- RbGaTe2 (I4/mcm): rSCAN atomic volume 34.6 Å3/atom
- MgHfZrZn (P4mm): DFT (r2SCAN) bulk resistivity at room temperature 38.4 μΩ·cm